* orthorhombic Rb2PN5 (Fmmm): PBEsol isotropic shear modulus μ (Hill approximation) 9.22 GPa, modulus of elasticity (Hill average) 23.89 GPa, max. Γ phonon freq. (computed cell) 2071 cm⁻¹, mixing energy relative to RbN3 and RbP3 in the I4/mcm structure 114.0 meV/atom, Poisson's ratio (Hill) 0.296, isotropic aggregate V_P 3.323 km/s
* monoclinic NbScSr2O6 (C2/m): MACE-MPA-0+D3(BJ) (machine-learned potential) lowest zone-center optical phonon frequency (negative if imaginary) 66.22 cm⁻¹
* hexagonal Na2K4PAs (P-6m2): r2SCAN+SOC cell volume per atom 31 A^3/atom
* orthorhombic AlGa2InAs4 (Pmm2), -0.8% (001) biaxial strain: HSE06 cell volume per atom 24 A^3/atom
* monoclinic Sc3Cd3As3Se2S (Cm): SevenNet-l3i5 (machine-learned potential) ΔH_f -0.8 eV/atom
* monoclinic W2SrO6 (C2/m), -0.5% (001) biaxial strain: BLYP cell volume per atom 15 A^3/atom
* In2Ga2PAs3 (R3m), at 4 GPa: PET-OMAD-S (machine-learned potential) lowest zone-center optical phonon frequency (negative if imaginary) 31.67 cm⁻¹
* tetragonal CuNa2AsS4 (I-42m): MACE-MPA-0 (machine-learned potential) (remark: without LO-TO splitting) highest-frequency Γ mode without LO–TO splitting 327 cm⁻¹
* half-Heusler ScPdSb (F-43m), +1.5% biaxial strain in the (001) plane, other dimensions held: SCAN calculated minimum direct band gap 1.100 eV
* tetragonal VTiSi (P4/nmm), uniaxially strained by +2% along [100], zero transverse strain: HSEsol average DOS within approximately ±0.2 eV of the Fermi level 0.418 states/eV per atom, strain energy per atom 3.228 meV/atom, σ (uniaxial, tension positive) 3.674 GPa
* hexagonal SnAu4Y (P6/mmm): HSE06 ΔH_f -0.5 eV/atom
* tetragonal InScY2N4 (P4mm), +2% (001) biaxial strain: r²SCAN cell volume per atom 14 A^3/atom
* ZnIn2SnN4 (I-4), +4.5% shear strain between [100] and [001]: PBEsol calculated bandgap 0.0 eV
* Mg2Cd3STe4 (R3m): r²SCAN (remark: without LO-TO splitting) highest-frequency Γ mode without LO–TO splitting 299 cm⁻¹
* trigonal SrLi2S2 (P-3m1), fixed Li2SrSe2 cell: G0W0+BSE refractive index n at 589 nm with electron-hole interaction 2.123
* tetragonal ZnIrSr2C (P4/mmm), fixed Sr2IrAuC cell: LDA average DOS within approximately ±0.2 eV of the Fermi level 0.501 states/eV per atom